Task: estimate the HSE06+D3(BJ) result for a neutral Sn vacancy (site 2 of 2) in Zr2Sn3Se10 [C2/m] (30-atom cell) (remark: doubtful: the cell, or its vacuum, may be too small for this result).
Answer: calculated widest band gap in the vicinity of the Fermi level 1.326 eV and calculated ε(lowest unoccupied) − ε(highest occupied) 1.326 eV

Task: estimate the SevenNet-l3i5 (machine-learned potential) result for a (001) slab of rutile-type PdF2 [P4_2/mnm, no. 136] (3.5 Å slab).
Answer: γ_surf 0.4 J/m²

Q: What does r2SCAN give for a (100) slab of TaNb2Al9 [C2/m, no. 12] (8.6 Å slab)?
A: The mean nearest-neighbor separation is 2.686 Å, the film thickness measured between the outermost atomic centers is 7.403 Å and the smallest interatomic separation is 2.624 Å.

Task: estimate the PBEsol result for a neutral Rh vacancy in RhPd3Ge4 [Pm] (32-atom cell, from the pure elements).
Answer: formation enthalpy 1.8 eV

Q: What does HISS give for ordered Cd0.8Zn0.2S [R3m, no. 160]?
A: The calculated lowest direct band-gap energy E_dir is 2.662 eV.

Task: estimate the HSEsol result for a (010) slab of Ti2Nb2CN3 [C2/m, no. 12] (7.6 Å slab) (remark: doubtful: it includes the strain energy of another functional's geometry).
Answer: γ_surf 3.1 J/m²

Task: estimate the PBEsol result for a (10-10) slab of Y4Zn3Sn [R-3m, no. 166] (4.4 Å slab).
Answer: γ_surf 1.2 J/m²

Task: estimate the r2SCAN result for In5N2PAs2 [Imm2, no. 44].
Answer: mean density of states in a window of roughly ±0.2 eV centred on EF 0.025 states/eV per atom

Task: estimate the r2SCAN+SOC result for a neutral iridium antisite on the magnesium site (Ir_Mg) in Mg3Y3IrCuZn [P3, no. 143] (27 atoms/cell).
Answer: mean density of states in a window of roughly ±0.4 eV centred on EF 0.690 states/eV per atom

Q: What does PBEsol give for Ga substituting for B in Ca3IrNi6B2 [C2/m] (1 in 6)?
A: The substitution energy E_sub is 1.2 eV.

Q: What does HSE06 give for the (001) surface of BiInO3 [Pnma] (5.6 Å film)?
A: The E_vac − E_CBM is 2.5 eV.

Q: What does r2SCAN give for a (100) slab of Sc3Se [I-4, no. 82] (11.0 Å slab)?
A: The γ_surf is 1.1 J/m².

Q: What does HISS give for a sheet of MnCr2O8 [P-3] (1 layer)?
A: The electron effective mass m* is 3.57 m_0.

Task: estimate the DD-r2SCANH result for arsenic at the selenium position (As_Se) (next to 4 Zn) in ordered Cd0.5Zn0.5S0.25Se0.75 [P3m1, no. 156] (1 out of 12) (remark: doubtful: a missing or small moment may come from starting with too little spin, or none).
Answer: net spin magnetic moment per cell 0.000 μ_B and largest on-site spin moment 0.000 μ_B

Task: estimate the PBEsol result for thallium at the indium position (Tl_In) (site 2 of 2) in ordered Y3In0.75Al0.25 [P4/mmm, no. 123] (1 out of 6).
Answer: substitution energy E_sub 0.3 eV

Task: estimate the r2SCAN result for a neutral H interstitial in YAuSi [Pnma] (24-atom cell).
Answer: mean density of states in a window of roughly ±0.4 eV centred on EF 0.346 states/eV per atom

Q: What does HSE06 give for a neutral sulfur-site vacancy (V_S) in Sc8CN3S3 [R-3m, no. 166] (30 atoms/cell)?
A: The mean density of states in a window of roughly ±0.4 eV centred on EF is 0.316 states/eV per atom.

Q: What does SCAN+rVV10 give for cadmium at the mercury position (Cd_Hg) (site 4 of 4) in Hg4Zn2Se3Te3 [Pm, no. 6] (1 out of 8)?
A: The calculated ε(lowest unoccupied) − ε(highest occupied) is 0.000 eV.

Task: estimate the LDA (VWN) result for Ti2NbMo5 [I4/mmm, no. 139].
Answer: mean density of states in a window of roughly ±0.4 eV centred on EF 1.038 states/eV per atom

Task: estimate the r2SCAN result for calcium at the barium position (Ca_Ba) (site 2 of 3) in Ba5Hf4S13 [I4/mmm, no. 139] (1 out of 10) (remark: doubtful: the result may have an error that comes from the set-up or the analysis).
Answer: mean dopant-site bond length (CN = 12) 3.481 Å

Q: What does PBEsol+DMFT give for a (110) slab of Ti2FeIr [Fm-3m, no. 225] (8.5 Å slab)?
A: The highest long-lived on-site d-electron moment in the paramagnetic (PM) phase is 0.331 μ_B, the largest instantaneous d-shell magnetic moment is 1.813 μ_B and the ratio of the quasiparticle effective mass to the band mass is 1.289.

Q: What does r2SCAN give for TaMoRuCo2Rh3 [Pm, no. 6]?
A: The formation energy from the elements is -0.2 eV/atom.

Task: estimate the r2SCAN result for Sn substituting for As in La2Ir4AsP3 [P-4m2] (1 in 4).
Answer: cell length a 4.222 Å, c lattice constant 9.854 Å, mean dopant-site bond length (CN = 4) 2.530 Å and volume change per atom 0.994 %

Q: What does PBEsol give for a (100) slab of CoCuAl [P2_1/m, no. 11] (7.7 Å slab)?
A: The γ_surf is 1.9 J/m².